Simulation summary

clean Si(001)-2×1, neutral S atom on Si's site, 2.36 nm² cell by rev-vdW-DF2//r2SCAN+rVV10 (remark: r2SCAN+rVV10 missed its lab check; the reference's carrier lies at the surface, so it depends on that one's depth) -> ΔE(9→top), negative when favorable -2.89 eV, ΔE(9→2), negative when favorable -1.04 eV
aqueous reaction Si(OH)3-OH + H3O⁺ (acid hydrolysis of the Si-O bond), no further explicit solvent waters, etchant at 1 M, associative pathway by LC-ωPBE-D3(BJ)/SMD//B3LYP-D4 (remark: this method missed its lab check; with so few waters the separated reactants lie too high, so the etchant seems too reactive) -> free energy of the pre-reaction complex with respect to the isolated reactants at 25 °C -3.4 kJ mol⁻¹, ΔG_TS1 relative to the sum of the isolated reactants (Si–O bond making, T = 25 °C) 46.3 kJ mol⁻¹, ΔG(separated reactants → intermediate adduct) at 25 °C 25.2 kJ mol⁻¹, relative free energy of TS2 at 25 °C (Si-O cleavage, separated reactants taken as zero) 46.0 kJ mol⁻¹, ΔG(separated reactants → product complex) at 25 °C -2.9 kJ mol⁻¹